DFT results

crystal, symmetry, theory, result
RhIr3, I4/mmm, r2SCAN, ⟨V_Bader⟩(Rh) 12.7 Å3; ⟨V_Bader⟩(Ir) 14.5 Å3
Ga1 Ir2 Sn1 Sr1, P4/nmm, r2SCAN, ⟨V_Bader⟩(Sr) 17.9 Å3; ⟨V_Bader⟩(Ir) 25.6 Å3; ⟨V_Bader⟩(Ga) 14.7 Å3; ⟨V_Bader⟩(Sn) 19.6 Å3
Cu1 Rh1 Y2, P2_1/m, r2SCAN, ⟨V_Bader⟩(Y) 16.7 Å3; ⟨V_Bader⟩(Rh) 29.4 Å3; ⟨V_Bader⟩(Cu) 22.9 Å3
Tl3UF8, I4/mmm, r2SCAN+U, ⟨V_Bader⟩(Tl) 29.6 Å3; ⟨V_Bader⟩(U) 14.6 Å3; ⟨V_Bader⟩(F) 15.0 Å3
Ba1 Co4 Lu1 O7, Cc, r2SCAN+U, ⟨V_Bader⟩(Ba) 24.2 Å3; ⟨V_Bader⟩(Lu) 11.8 Å3; ⟨V_Bader⟩(Co) 10.5 Å3; ⟨V_Bader⟩(O) 13.7 Å3
In1 Nb1 S2, P-6m2, r2SCAN, ⟨V_Bader⟩(In) 24.3 Å3; ⟨V_Bader⟩(Nb) 13.2 Å3; ⟨V_Bader⟩(S) 21.6 Å3
F4 Rb1 V1, C2/c, r2SCAN+U, ⟨V_Bader⟩(Rb) 25.5 Å3; ⟨V_Bader⟩(V) 7.8 Å3; ⟨V_Bader⟩(F) 14.6 Å3
Cr1 Ge4 Ni15, P4/mmm, r2SCAN, ⟨V_Bader⟩(Cr) 9.6 Å3; ⟨V_Bader⟩(Ni) 10.7 Å3; ⟨V_Bader⟩(Ge) 12.3 Å3
Sr2NiSb2, C2/m, r2SCAN+rVV10, ⟨V_Bader⟩(Sr) 20.8 Å3; ⟨V_Bader⟩(Ni) 21.1 Å3; ⟨V_Bader⟩(Sb) 40.6 Å3
Al4 Rh1 Zn1, I4_1/amd, r2SCAN, ⟨V_Bader⟩(Rh) 36.2 Å3; ⟨V_Bader⟩(Zn) 27.1 Å3; ⟨V_Bader⟩(Al) 9.6 Å3
Ag1 Cu3 F12 Na4, Im-3, r2SCAN+U, ⟨V_Bader⟩(Na) 7.3 Å3; ⟨V_Bader⟩(Ag) 21.3 Å3; ⟨V_Bader⟩(Cu) 10.6 Å3; ⟨V_Bader⟩(F) 14.1 Å3
C1 Te1 Y2, R-3m, r2SCAN, ⟨V_Bader⟩(Y) 15.2 Å3; ⟨V_Bader⟩(C) 22.7 Å3; ⟨V_Bader⟩(Te) 36.5 Å3